DFT results

Compound  Space group  Case  Functional  Remark  Result
wolframite-type MgMoO4  -  -  TASK  doubtful  hole mass (harmonic mean over directions) 2.894 m_e
H6 Si2 Zn1  P21/c, no. 14  -  rVV10  -  hole mass (harmonic mean over directions) 1.418 m_e
C4H2N10O7  Pc  at 6 GPa  LDA  -  hole mass (harmonic mean over directions) 2.788 m_e
Br2 Pd1 S6  P-1, no. 2  [001] axis strained by +1%, remaining dimensions unchanged  rev-vdW-DF2  -  hole mass (harmonic mean over directions) 1.248 m_e; energy relative to the unstrained cell 0.179 meV/atom; uniaxial stress, positive in tension 0.394 GPa
Al1 Cu2 Ga1 S4  I-4, no. 82  [110] axis strained by +3%, remaining dimensions unchanged  r²SCAN  -  hole mass (harmonic mean over directions) 0.692 m_e; energy relative to the unstrained cell 6.919 meV/atom; uniaxial stress, positive in tension 4.109 GPa
Al3 As5 In4 P2  R3m, no. 160  -  GGA-PBEsol  -  hole mass (harmonic mean over directions) 0.134 m_e
As1 Ga3 In2 P4  Cm, no. 8  -  r²SCAN  -  hole mass (harmonic mean over directions) 0.200 m_e
C10H5ClF2As2OS  P-1, no. 2  -  mTASK  -  hole mass (harmonic mean over directions) 2.623 m_e